First-principles data

cubic Co5Se8 (space group F-43m) by PBEsol => DOS near EF (about ±0.4 eV) 0.668 states/eV per atom, G_VRH 33.37 GPa, Hill Young's modulus EH 86.81 GPa, C11 109.7 GPa, C12 54.12 GPa, C44 37.69 GPa
trigonal Fr3HCl2 (space group P-3m1), substitutional rubidium on the francium site (Rb_Fr) (next to 3 Cl and 3 H), 1 in 12 by r2SCAN0 => computed largest energy gap near the Fermi level 4.505 eV, computed E_gap (HOMO-LUMO) 4.505 eV
orthorhombic Pd6CuZn2 (space group Fmmm) by r2SCAN => DOS near EF (about ±0.2 eV) 0.443 states/eV per atom
tetragonal Hg2SiTe4 (space group I-42m), (101) surface plane, 11.1 Å film by TM => ionization energy 5.21 eV
PdNiGe (space group P-62m), (10-10) surface, 10.8 Å film by HSE06 (remark: doubtful: it includes the strain energy of another functional's geometry) => surface energy 1.63 J m⁻²
GeSiO4 (space group P-421m), neutral Si-on-Ge antisite, 24-atom cell, from the pure elements by MS2 (remark: doubtful: it includes the strain energy of another functional's geometry) => defect formation energy -2.64 eV
rhombohedral Na4AgCl5 (space group R-3m) by BLYP => orientationally averaged effective hole mass (harmonic average) 2.027 m_e
monoclinic Ti6AsPO (space group Cm) by WC => mean atomic volume 14.0 Å³ per atom
tetragonal LiPdH (space group P4/mmm), neutral oxygen in an interstitial position (O_i), 48-atom cell by r2SCAN => DOS near EF (about ±0.4 eV) 0.134 states/eV per atom
Au5AgGa2 (space group I4/mcm), Cu substituting for Ag, 1 in 4 by r2SCAN => DOS near EF (about ±0.4 eV) 0.241 states/eV per atom
Ir3Sn4, (10-11) thin film, about 7 Å thick, with Pb for the outermost Sn by HSE06 => computed E_gap 0.00 eV
rhombohedral Hg3ZnSe2Te2 (space group R3m), (11-20) surface plane, 4.4 Å film by HISS (remark: doubtful: it includes the strain energy of another functional's geometry) => surface energy 0.10 J m⁻²
trigonal Pt2NiCuAl6 (space group P3m1) by r2SCAN => cell length a 4.156 Å, c lattice constant 10.08 Å, mass density 7.422 g/cm3, nearest-neighbor distance averaged over all atoms 2.466 Å, shortest interatomic distance d_min 2.373 Å
orthorhombic Y5Co2Pt (space group Fmmm), substitutional zinc on the cobalt site (Zn_Co), 1 in 8 by BLYP (remark: doubtful: it includes the strain energy of another functional's geometry) => ΔE_sub 0.25 eV
CrWN2 (space group Cm), Ti substituting for W, 1 in 8 by MACE-MPA-0 (machine-learned potential) => ΔE_sub -2.84 eV
rhombohedral La2ScAlO6 (space group R3), neutral interstitial aluminum (Al_i), 30-atom cell, from the pure elements by vdW-DF-C09 (remark: doubtful: it includes the strain energy of another functional's geometry) => defect formation energy 2.15 eV
monoclinic ordered PbS0.6Se0.4 (space group C2/m), substitutional bromine on the sulfur site (Br_S) (site 1 of 2), 1 in 9 by HSE06 => computed largest energy gap near the Fermi level 0.843 eV, computed E_gap (HOMO-LUMO) 0.000 eV
orthorhombic RuCoAl2 (space group Pmm2), neutral ruthenium-site vacancy (V_Ru) (next to 8 Al), 24-atom cell, from the pure elements by LDA (remark: doubtful: it includes the strain energy of another functional's geometry) => defect formation energy 1.50 eV
tetragonal WIr (space group P4/mmm), (110) surface plane, 7.8 Å film by GAM => computed E_gap 0.00 eV
NbTi2SnS8 (space group C2) by r2SCAN+D3(BJ) => cell length a 11.47 Å, cell parameter along the b axis 7.052 Å, c lattice constant 6.090 Å
orthorhombic La2AgCu (space group Pmn2_1), (100) surface plane, 4.7 Å film by SevenNet-0 (machine-learned potential) => surface energy 0.64 J m⁻²
orthorhombic Pd4Te (space group Fdd2), (010) surface plane, 9.9 Å film by mBEEF (remark: doubtful: it includes the strain energy of another functional's geometry) => surface energy 1.02 J m⁻²
monoclinic lanthanum tantalate, substitutional niobium on the tantalum site (Nb_Ta), 1 in 4 by PBEsol => ΔE_sub 0.68 eV
rhombohedral LaOH (space group R-3m), neutral lithium in an interstitial position (Li_i), 24-atom cell by HSE06 => computed largest energy gap near the Fermi level 2.912 eV, computed E_gap (HOMO-LUMO) 0.682 eV, total magnetization of the cell 1 μB, largest atomic spin magnetic moment 0.030 μB
cubic manganese(II) hexafluorotitanate (space group Fm-3m), substitutional chlorine on the fluorine site (Cl_F), 1 in 24 by r2SCAN => total magnetization of the cell 20 μB, largest atomic spin magnetic moment 4.387 μB
tetragonal TaPt8 (space group I4/mmm) by r2SCAN => cell length a 8.404 Å, c lattice constant 3.929 Å, mass density 20.85 g/cm3, nearest-neighbor distance averaged over all atoms 2.748 Å, shortest interatomic distance d_min 2.725 Å
monoclinic Sb2AsTeSe (space group C2/m) by rev-vdW-DF2 => formation energy -0.10 eV per atom
monoclinic potassium tetrafluoromanganate(III) (space group P2_1/c), neutral interstitial potassium (K_i), 24-atom cell, from the pure elements by HSE06 (remark: doubtful: it includes the strain energy of another functional's geometry) => defect formation energy -0.18 eV
HfScNbB6 (space group P-6m2) by PET-MAD-S 1.6 (machine-learned potential) => transverse sound velocity vt of the polycrystalline aggregate 5.174 km s⁻¹, elastic-constant Debye temperature TD 792.6 K
HfTiV2N4 (space group R3m), (11-20) surface, 6.0 Å film by r2SCAN => work function φ 3.34 eV
C11b Ti2Pd, substitutional tungsten on the palladium site (W_Pd), 1 in 9 by PBEsol (remark: doubtful) => ΔE_sub 1.42 eV
CsCl-type cobalt aluminide, substitutional germanium on the aluminum site (Ge_Al), 1 in 16 by r2SCAN+SOC => DOS near EF (about ±0.4 eV) 0.528 states/eV per atom